Computed values

r2SCAN predicts that FrLiMg$_{2}$Bi$_{2}$ (P$\bar{3}$m1) has an energy of formation of -0.53 eV per atom.
a study of an altermagnet's splitting in HSE06 (with r2SCAN+U's k-mesh correction) predicts that CuMn$_{2}$F$_{6}$ (P2$_{1}$/c) (remark: from a coarse k-mesh) has a mean altermagnetic splitting in HSE06 of 0.061 eV.